{"compound": "Si vacancy with added 2 H near the interface of HfO2/SiO2 on Si(001)", "system": "3.0 Å into the Si from interface 1, the upper (001) face of Si against SiO2", "method": "HISS", "remark": "one site in one model; one charge is only metastable; the same calculation in HSE06 missed its lab check", "E_t − E_v (+2/+1), Si [eV]": -0.16, "E_t − E_v (-1/-2), Si [eV]": 1.80}
{"compound": "Si monovacancy near the interface between Si3N4 and Si(001)", "system": "1.2 Å into the Si from interface 1", "method": "HSE06", "remark": "one site in one model; one charge is only metastable; the defect moves or rebonds away from this site; includes a wider rearrangement of the stack; this method missed its lab check", "E_t − E_v (+2/+1), Si [eV]": -0.19}
{"compound": "regular Si-Si bond near the Si4O5N2/Si(001) interface with an Cl atom added", "system": "1.0 Å into the Si from interface 1", "method": "HISS", "remark": "one site in one model; a metastable level in HSE06; the defect moves or rebonds away from this site; its rebonding leaves an atom further out short of a bond; the same calculation in HSE06 missed its lab check", "E_t − E_v (+1/0), Si [eV]": 1.22}
{"compound": "an O vacancy near the interface of Si2N2O on Si(001)", "system": "0.3 Å into the amorphous Si2N2O from interface 1, at a site bonded to 2 Si", "method": "HSE06", "remark": "one site in one model; a metastable level; includes a wider rearrangement of the stack; the carrier is trapped on other atoms nearby; this method missed its lab check", "E_t − E_v (+1/0), Si [eV]": 0.02, "E_CBM(Si) − ε(+1/0) [eV]": 1.11, "E_t − E_v (+1/0), a-Si2N2O [eV]": 1.53, "separation between the amorphous Si2N2O conduction-band edge and the +1/0 trap level, E_C − E_t [eV]": 3.48}